Ga-Zn-O in the amorphous phase (Ga:Zn at. ratio 2:1), O atom (neighbours Ga at 1.85 Å (which has 4 O), Ga at 1.91 Å (5 O), Ga at 2.00 Å (4 O); 2.62 Å from the defect) at interstitial H (charge -1; as H on metal; nearest metals Ga at 1.6 Å, Ga at 2.5 Å, Ga at 2.9 Å, Ga at 3.0 Å and Ga at 3.2 Å) by HSE06 ΔSCF on r²SCAN geometries (remark: not checked against measurements; a learned potential made the glass; usually not the lowest form at this charge; without the cell's charged background, about 0.2 eV higher per unit of positive charge) → O 1s chemical shift in binding energy, referenced to the average of all O sites in the defect-free film -0.04 eV
pristine bixbyite-type Y₂O₃(111), O atom (in C5HF6O2; bonded to C, and to 2 Y of the surface) of reacted hexafluoroacetylacetone (enol) (split into C5HF6O2 (on Y) and H (on O)), θ = 0.52 nm⁻² by r²SCAN ΔSCF on r²SCAN+rVV10 geometries (remark: not checked against measurements; other products may be lower; less sure, as electrons probably drifted into a level that the hole pulls down) → O 1s XPS binding-energy shift relative to O bonded to C in gaseous 1,1,1,5,5,5-hexafluoro-2,4-pentanedione -1.47 eV, final-state relaxation contribution to the O 1s core-level shift, referenced to O bonded to C in the free Hhfac molecule -1.48 eV
amorphous Al2O3 between W(110) electrodes with 6.2 more O per nm², O atom (bonded to 3 Al at 1.78 to 1.92 Å; 2.5 Å from the defect's centre; 3.7 Å into the amorphous Al2O3 from the electrode's outer plane) at an O vacancy (1.4 Å outside the electrode's outer plane) in a stack by PBEsol ΔSCF on r²SCAN geometries (remark: atoms' shifts narrowly missed their lab check; one small model of the interface; the stack has a lower, rebuilt form; the shift's zero is unsure by a few tenths of an eV) → O 1s CLS vs. the mean BE 3–5.5 Å from the metal in defect-free a-Al₂O₃ -0.05 eV, initial-state binding-energy shift ΔE_init of O 1s w.r.t. the site average in pristine a-Al₂O₃ at a distance of 3 to 5.5 Å from the metal 0.23 eV, total minus initial-state O 1s binding-energy shift, both referenced to the average 3–5.5 Å from the metal in amorphous Al₂O₃ without the defect -0.28 eV
HfO₂/Ge(001), O atom (bonded to 3 Hf at 2.05 to 2.20 Å; 3.4 Å from the defect's centre; 1.9 Å into the amorphous HfO2 from the interface) at a Ge dangling bond (backed by three Ge) (charge -1; 0.2 Å into the Ge from the interface) in a stack by r²SCAN ΔSCF on HSE06 geometries (remark: atoms' shifts narrowly missed their lab check; one small model of the interface; includes a wider rearrangement of the stack) → O 1s core-level shift with respect to the mean binding energy in the interior of a-HfO₂ without the defect -0.79 eV
bixbyite In2O3 (space group Ia-3), Hf on In's site next to Zn on In's site, charge 0, on the In site with 6 O at 2.13 to 2.23 Å and the In site with 6 O at 2.18 Å, atom: O with 1 Hf at 2.12 Å, 2 In at 2.13 to 2.19 Å and 1 Zn at 2.24 Å, 2.1 Å from the defect by PBEsol ΔSCF on r²SCAN geometries (remark: such values missed their lab check) → ΔBE(O 1s) vs. defect-free bulk -0.10 eV
(0001) face of beta-Si₃N₄ bearing 6.0 NH₂ and 6.0 NH species per square nanometre, O atom (bonded to C and Ti; accepting an H bond from N; one of 4 alike) of intact adsorbed Ti(OMe)4, θ = 0.67 nm⁻² by HSE06 ΔSCF on r²SCAN+rVV10 geometries (remark: not checked against measurements) → core-level O 1s binding-energy shift (relative to O bonded to C and Ti in gaseous Ti(OMe)4) -1.68 eV
amorphous HfO₂ with 6.7 OH groups/nm², O atom (in C4H10O3P; bonded to P, and to Hf of the surface) of reacted BuPO3H2 (split into C4H10O3P (on Hf) and H (on O)), θ = 0.42 nm⁻² by PBEsol ΔSCF on r²SCAN+rVV10 geometries (remark: not checked against measurements; one small patch, and a learned potential made the glass; other products may be lower) → core-level O 1s binding-energy shift (relative to O bonded to P in gaseous BuPO3H2) -1.02 eV
(101) surface of α-cristobalite SiO₂ with a single-silanol density of 4.9 nm⁻², O atom (in C4H10AlO3; bonded to O and Al; accepting an H bond from O) of the adsorbed product of the step O-AlEt2* + O3 → O-AlEt(OOOEt)* (earlier: AlEt3 monomer binds at O-H and loses Et as C2H6), θ = 0.61 nm⁻² by HSE06 ΔSCF on r²SCAN+rVV10 geometries (remark: not checked against measurements; the product may have lower forms) → chemical shift ΔE_b of the oxygen 1s binding energy relative to oxygen bonded to oxygen in O₃ vapour -4.04 eV